Computed values

Within DFT-LDA, a sheet of VTe₂ (remark: doubtful) is found to have a vacuum work function of 4.84 eV.

When MnAlF5 (phase not stated) is measured, the ordered moment is 4.05 μB (for Mn, 1.2 K). MnAlF₅ (space group Cmcm) (ferromagnetic) was studied in optB86b-vdW+U, where its largest local spin magnetic moment μ_spin equals 4.705 μ_B.

Within GGA-PBE, CrTiZrN₃ (space group P3m1) is found to have a magnetic moment per atom of 0.36 Bohr magnetons per atom.

Within HSEsol, YSc₂In₂N₅ (space group Immm) is found to have a theoretical bandgap energy of 1.96 eV.

Within GGA-PBE, GeSi2N4 (space group Pm) (+2.4% biaxial strain in the (100) plane, other dimensions held) is found to have a CBM effective mass of 0.38 m_0.

Within GGA-PBEsol, Li₂MgC₂O₆ (space group R3̄) (remark: doubtful) is found to have a CBM effective mass of 1.84 m_0.

Within DFT-LDA, Hf₂AlTiC₄ (space group Pmmm) (uniaxial [100] strain of +1%, laterally clamped) is found to have a density of states N(E) averaged over approximately EF ± 0.2 eV of 0.329 states/eV per atom, a ΔE vs. the undeformed cell of 1.330 meV atom⁻¹ and a σ (uniaxial, tension positive) of 4.249 GPa.

RuCoB₂ (space group I4̄m2) (same cell size and shape as FeCoB₂) was studied in AM05, where its density of states N(E) averaged over approximately EF ± 0.2 eV equals 0.574 states/eV per atom.